VNi intermetallic (space group Pnma, no. 62) was studied in MS0, where its near-Fermi-level density of states (DOS, window half-width ≈ 0.4 eV) equals 0.925 states/eV per atom.
Within PBEsol, the (110) facet of Ti$_{4}$Ga$_{5}$Sn intermetallic (space group P4/m, no. 83) (t$_{film}$ = 9.0 Å) is found to have a near-Fermi-level density of states (DOS, window half-width ≈ 0.2 eV) of 0.916 states/eV per atom.
Within mBEEF, an indium-on-magnesium substitution (In$_\text{Mg}$) (site 2 of 3) in magnesium antimonide (Mg$_{7}$Sb) (space group P$\bar{6}$m2, no. 187) (1-in-42 replacement) is found to have a near-Fermi-level density of states (DOS, window half-width ≈ 0.4 eV) of 0.352 states/eV per atom.
RuCu$_{6}$Ni$_{2}$ intermetallic (space group Immm, no. 71) was studied in r2SCAN, where its calculated band gap equals 0.0 eV.